First-principles data

| formula | space group | case | method | remark | result |
|---|---|---|---|---|---|
| monoclinic Zn4V2O9 | No. 4 | vanadium monovacancy (v_V), 2a (0.14, 0.17, 0.0) | r²SCAN with HSE06 band edges | further charges may be stable | (4−/2−) defect level above the top of the valence band 2.34 eV; (4−/2−) defect level below the bottom of the conduction band 1.65 eV; (5−/4−) defect level above the top of the valence band 2.62 eV; (5−/4−) defect level below the bottom of the conduction band 1.38 eV |
| triclinic Mg4TiN4 | No. 2 | Cr incorporated on the Mg sublattice (CrMg), 2i site at (0.25, 0.74, 0.5) | r²SCAN with HSE06 band edges | - | (2+/3+) defect level above the top of the valence band 0.21 eV; (2+/3+) defect level below the bottom of the conduction band 2.57 eV; (+/2+) defect level above the top of the valence band 1.39 eV; (+/2+) defect level below the bottom of the conduction band 1.39 eV; (0/+) defect level above the top of the valence band 2.32 eV; (0/+) defect level below the bottom of the conduction band 0.46 eV |
| tetragonal BaSr4Au2O8 | No. 139 | Ba monovacancy (VBa) | DD-RSH-CAM | further charges may be stable | (2−/0) defect level above the top of the valence band 1.34 eV; (2−/0) defect level below the bottom of the conduction band 3.06 eV |
| BaSiF6 | R-3m | Al on Si's site | DD-RSH-CAM | further charges may be stable | (−/0) defect level above the top of the valence band 3.98 eV; (−/0) defect level below the bottom of the conduction band 10.49 eV |
| tetragonal ordered CdTe0.5Se0.5 | No. 115 | Se-on-Cd antisite defect (SeCd) | r²SCAN+rVV10 with HSE06 band edges | further charges may be stable | (0/+) defect level above the top of the valence band 0.17 eV; (0/+) defect level below the bottom of the conduction band 1.19 eV |
| R-niobium(V) oxide | No. 12 | Nb monovacancy (VNb) | r²SCAN with HSE06 band edges | - | (−/0) defect level above the top of the valence band 1.54 eV; (−/0) defect level below the bottom of the conduction band 2.18 eV; (2−/−) defect level above the top of the valence band 2.39 eV; (2−/−) defect level below the bottom of the conduction band 1.33 eV |
| monoclinic Cu2B2SeS3 | No. 5 | F incorporated on the Se sublattice (FSe) | r²SCAN with HSE06 band edges | - | (3−/2−) defect level above the top of the valence band 2.51 eV; (3−/2−) defect level below the bottom of the conduction band 0.06 eV |
| Cu2MgGeTe4 | I-42m | N on Te's site | HSE06 | - | (−/0) defect level above the top of the valence band 0.05 eV; (−/0) defect level below the bottom of the conduction band 0.83 eV |
| trigonal BiGaTeO6 | No. 149 | Mg incorporated on the Ga sublattice (MgGa) | HSE06 | - | (−/0) defect level above the top of the valence band 0.01 eV; (−/0) defect level below the bottom of the conduction band 3.57 eV |
| monoclinic silicon arsenide | - | interstitial H (H_i) | HSE06 | - | (−/+) defect level above the top of the valence band 0.83 eV; (−/+) defect level below the bottom of the conduction band 0.69 eV |
| tetragonal LiTlS | No. 129 | S-on-Tl antisite defect (STl) | HSE06 | - | (−/+) defect level above the top of the valence band 0.63 eV; (−/+) defect level below the bottom of the conduction band 0.87 eV |
| A-type lanthana | - | N-vacancy pair (NO–VO) | r²SCAN | a level of N_O–v_O may be missing | (2+/4+) defect level above the top of the valence band 0.97 eV; (+/2+) defect level above the top of the valence band 1.27 eV; (0/+) defect level above the top of the valence band 3.11 eV; (−/0) defect level above the top of the valence band 3.66 eV; (2−/−) defect level above the top of the valence band 4.32 eV; (3−/2−) defect level above the top of the valence band 4.26 eV |